At the r2SCAN level, an In atom (bonded to 5 O and 1 H; to 6 O without the defect; 2.04 Å from the defect) at an O vacancy holding two H (charge +2; as one H on metal and a hydroxyl; the missing O was bonded to 3 In; nearest metals In at 2.2 Å, In at 2.3 Å, In at 2.4 Å, In at 3.2 Å and In at 3.2 Å) in amorphous In<sub>2</sub>O<sub>3</sub> (remark: not checked against measurements; a learned potential made the glass; without the cell's charged background, about 0.2 eV higher per unit of positive charge; with the core hole its sign may differ) shows an initial-state In 1s core-level shift (CLS) from the mean In binding energy in the defect-free film of 0.20 eV and an In 1s BE shift (initial state only, same atom, defective minus pristine) of 0.40 eV.
According to r2SCAN, an In atom (bonded to 6 O; 3.80 Å from the defect) at interstitial H (charge -1; as a hydroxyl; nearest metals Zn at 2.4 Å, Zn at 2.4 Å, Zn at 2.5 Å, In at 2.5 Å and In at 3.1 Å) in amorphous In-Zn-O with In:Zn = 5:1 (remark: not checked against measurements; a learned potential made the glass; metals trap two of the electrons, and in HSE06 such forms are almost never as stable as charge +1; includes a lasting rearrangement of the glass; without the cell's charged background, about 0.2 eV higher per unit of positive charge; with the core hole its sign may differ) has an initial-state In 1s core-level shift (CLS) from the mean In binding energy in the defect-free film of -0.47 eV and an In 1s BE shift (initial state only, same atom, defective minus pristine) of -0.10 eV.
According to r2SCAN, an In atom (with a share of the trapped electrons; neighbours O at 2.16, 2.17, 2.21, 2.22 and 2.28 Å; nearest metal In at 2.92 Å; 4.47 Å from the defect) at interstitial H (charge -1; as a hydroxyl; nearest metals Ga at 2.3 Å, Ga at 2.5 Å, In at 2.6 Å, In at 3.1 Å and In at 3.2 Å) in amorphous In-Ga-Zn-O (In:Ga:Zn = 3:2:1) (remark: not checked against measurements; a learned potential made the glass; metals trap two of the electrons, and in HSE06 such forms are almost never as stable as charge +1; includes a lasting rearrangement of the glass; without the cell's charged background, about 0.2 eV higher per unit of positive charge; with the core hole its sign may differ) has an initial-state In 1s core-level shift (CLS) from the mean In binding energy in the defect-free film of 0.04 eV and an In 1s BE shift (initial state only, same atom, defective minus pristine) of -0.08 eV.
According to r2SCAN, an In atom (bonded to 4 O; to 5 O without the defect; 2.86 Å from the defect) at an O vacancy holding one H (charge +1; as H on metal; the missing O was bonded to 2 In, 1 Ga and 1 Zn; nearest metals Ga at 1.8 Å, Zn at 2.3 Å, In at 2.6 Å, In at 2.9 Å and In at 3.1 Å) in amorphous In-Ga-Zn-O (In:Ga:Zn = 3:1:1) (remark: not checked against measurements; a learned potential made the glass; without the cell's charged background, about 0.2 eV higher per unit of positive charge; with the core hole its sign may differ) has an initial-state In 1s core-level shift (CLS) from the mean In binding energy in the defect-free film of 0.28 eV and an In 1s BE shift (initial state only, same atom, defective minus pristine) of 0.04 eV.